[r²SCAN] Ba3Sr3As4P2 (space group P-62m): computed largest spacing between adjacent energy levels near the Fermi level = 0.608 eV, computed gap between the highest occupied and lowest unoccupied levels = 0.608 eV
[PBEsol+SOC] ZrPtIn (space group F-43m), Pt(In)^{0} defect, simulation box of 24 atoms: DOS within ~0.4 eV of E_F = 1.087 states/eV per atom
[HSE] Ba2YS3, (10-10) film, about 14 Å thick (on the ordered crystal's own axes): DOS within ~0.2 eV of E_F = 0.228 states/eV per atom
[AM05] Cs2SnBr4I2 (space group I4/mmm), (100) surface, 4.0 Å film (remark: doubtful: it includes the strain energy of another functional's geometry): specific surface energy = 0.1 J/m²
[HSE12s] Ru2RhAl3 (space group P-3m1), (10-10) surface, t_film = 18.2 Å: DOS within ~0.2 eV of E_F = 0.278 states/eV per atom
[HSE] TiNbSb (space group I4mm): computed band gap = 0.0 eV
[GGA-PBEsol] Zr2TiNb3N6 (space group P3m1), B(N) defect (site 3 of 6), 1-in-24 replacement: DOS within ~0.4 eV of E_F = 0.379 states/eV per atom
[HSE] SnPtS2Se2, V(Se)^{0} defect (next to 1 Pt and 2 Sn) in a sheet, simulation box of 36 atoms: computed largest spacing between adjacent energy levels near the Fermi level = 1.733 eV, computed gap between the highest occupied and lowest unoccupied levels = 1.733 eV
[GGA-PBEsol] HfV2O6 (space group C2/m), (110) surface, t_film = 12.9 Å: ionisation energy = 4.7 eV
[GGA-PBEsol] Ga2Sn2Bi (space group P4/mbm): atomic volume = 24 A^3/atom
[HSE] FeMo3B4 (space group Pm): DOS within ~0.4 eV of E_F = 0.300 states/eV per atom, spin polarisation near the Fermi level = -8.15 %, maximum local spin moment = 3.054 μB
[r²SCAN] Ir4CoAl5 (space group P4/mmm), (110) surface, t_film = 8.4 Å: net magnetization = 0.1 μ_B/atom
[GGA-PBEsol] LaPtGe3 (space group P2/m), (100) surface, t_film = 8.5 Å: specific surface energy = 1.2 J/m²
[r²SCAN] InSnBi (space group F-43m), (110) surface, t_film = 5.2 Å: work function φ = 4.3 eV
[r²SCAN] Sc6RuTe2 (space group P-62m): formation enthalpy = -0.8 eV per atom
[HISS] Ba2Ag3In6 (space group P-62m), (10-10) surface, t_film = 7.4 Å: work function φ = 3.0 eV
[HSE] Zr2AgSe4 (space group I4_1/amd): DOS within ~0.4 eV of E_F = 0.375 states/eV per atom
[DFT-LDA] filled skutterudite CaFe4Sb12, Cd(Sb) defect, 1-in-24 replacement (remark: doubtful: the result may owe much to the strain of another method's geometry): spin polarisation near the Fermi level = -38.94 %, total spin magnetic moment of the cell = 4.791 μB, maximum local spin moment = 1.211 μB
[SevenNet-0 (machine-learned potential)] Y5Rh2O12 (space group C2/m): polycrystalline shear modulus in the Voigt-Reuss-Hill approximation = 50.60 GPa, isotropic Young's modulus in the Voigt–Reuss–Hill (VRH) scheme = 136.1 GPa, max. Γ phonon freq. (computed cell) = 564.2 cm^-1, polycrystalline Poisson's ratio ν (Hill average) = 0.345, longitudinal sound speed in the polycrystalline material = 6.252 km/s, transverse sound velocity v_t of the polycrystalline aggregate = 3.040 km/s
[HSE] AgZnPS4 (space group I-4), (100) surface, 5.7 Å film: ionisation energy = 6.8 eV
[N12] Zn7Ga3 (space group P-1), Zn(Ga)^{0} defect (10-fold site), supercell of 30 atoms, under gallium-rich conditions (remark: doubtful: it includes the strain energy of another functional's geometry): formation energy = 0.1 eV
[HSE] Ti2Ni (space group I4/mmm), (100) surface, t_film = 13.4 Å: DOS within ~0.2 eV of E_F = 0.513 states/eV per atom
[SOGGA11] MgLaSn (space group Fmmm): atomic volume = 30 A^3/atom
[GGA-PBEsol] Mg4RhGa (space group I4/mcm), Cd(Ga) defect, 1-in-4 replacement (remark: doubtful): energy of substitution = 0.3 eV
[GGA-PBEsol] Cr5Al (space group Cmmm) (remark: doubtful): lowest zone-center optical phonon frequency (negative if imaginary) = 175.7 cm^-1
[r²SCAN] Hf3RhCo2 (space group Cmmm), (100) surface, t_film = 6.7 Å: work function φ = 4.1 eV
[GGA-PBEsol] MoPd9Ag2 (space group P4/mmm), V(Pd)^{0} defect (site 2 of 4), simulation box of 24 atoms: DOS within ~0.4 eV of E_F = 0.955 states/eV per atom
[r²SCAN] Heusler ScCu2Al, (110) surface, t_film = 8.7 Å: specific surface energy = 1.6 J/m²
[HSE] CaY2Ru, slab cut parallel to the (110) plane, roughly 10 angstroms thick, using the ordered phase's crystallographic axes: DOS within ~0.2 eV of E_F = 0.730 states/eV per atom
[r²SCAN] NbW, slab cut parallel to the (010) plane, film thickness ~11 Å, {100}-oriented with respect to the parent cubic axes: computed band gap = 0.0 eV
[SOGGA] NbPd9Ag2 (space group P4/mmm): DOS within ~0.4 eV of E_F = 0.834 states/eV per atom
[r²SCAN] InGa2AlP4 (space group P3m1), neutral Al vacancy, 32-atom cell, from the pure elements: formation energy = 4.9 eV